## Ir(111) with Al in a quarter of its top layer
RPBE results
remark: the added element's arrangement is assumed
work function: 5.1 eV

## cubic NiSi2 in Fm-3m, (331) surface, outer planes as cut: Si/Ni/Si/Si at depths of 0.0/0.3/0.6/1.2 Å
r²SCAN+rVV10//rev-vdW-DF2 results
remark: not checked against measurements
work function: 4.9 eV
measured: NiSi2 (Fm-3m): work function 5.03 eV